Simulation summary

Experimentally, MgGeO3 (phase not stated) has a formation enthalpy of -1208.3 kJ/mol (298 K). Within DFT (r2SCAN), MgGeO3 in R3c is found to have a ΔE_f of -2.27 eV per atom.
Within r2SCAN+rVV10, As8Bi22GdTe24Y in P1 is found to have a ΔE_f of -0.25 eV per atom.
Eu4Te3 in R-3m was studied in r2SCAN+rVV10, where its ΔE_f equals -1.63 eV per atom.
Within r2SCANh, La8Ti7IrNb7WO48 in P1 is found to have a ΔE_f of -3.28 eV per atom.